DFT results

According to HSE06, Ag3Au (#139) has an electronic density of states near the Fermi level (within about 0.2 eV) of 0.228 states/eV per atom and a Fermi velocity averaged over the Fermi surface of 14.88 10⁵ m/s.
According to optB88-vdW, CrNa2Te4Ti (#10) (remark: doubtful) has an electronic density of states near the Fermi level (within about 0.2 eV) of 0.452 states/eV per atom.
According to vdW-DF-cx, Au4Cu2Ni (#139) has an electronic density of states near the Fermi level (within about 0.2 eV) of 0.389 states/eV per atom.
According to BLYP, Co2HfSi2 (#139) (+1.5% (100) biaxial strain) has an electronic density of states near the Fermi level (within about 0.2 eV) of 0.571 states/eV per atom, a strain energy of 5.569 meV/atom and an average in-plane stress (tensile positive) of 4.266 GPa.
At the LAK level, Rh5Al (P4/mmm) shows an electronic density of states near the Fermi level (within about 0.2 eV) of 1.119 states/eV per atom.
According to LDA, C4MoNb2V (#160) has an electronic density of states near the Fermi level (within about 0.2 eV) of 0.453 states/eV per atom.
At the LAK level, LaZnAl (C2/m) shows an electronic density of states near the Fermi level (within about 0.2 eV) of 0.667 states/eV per atom.
According to r2SCAN, Ti2S (P63/mmc) has an electronic density of states near the Fermi level (within about 0.2 eV) of 0.657 states/eV per atom.
At the LDA level, Ti2GeC (R3m) shows an electronic density of states near the Fermi level (within about 0.2 eV) of 0.458 states/eV per atom and a Fermi velocity averaged over the Fermi surface of 4.269 10⁵ m/s.
At the LDA (VWN) level, Ba2AuCu (Fm-3m) shows an electronic density of states near the Fermi level (within about 0.2 eV) of 0.941 states/eV per atom.
At the PBEsol level, Cu2Sb (Fm-3m) shows an electronic density of states near the Fermi level (within about 0.2 eV) of 0.360 states/eV per atom and a Fermi velocity averaged over the Fermi surface of 9.364 10⁵ m/s.
According to HISS, delta-Al3Pd2 has an electronic density of states near the Fermi level (within about 0.2 eV) of 0.197 states/eV per atom.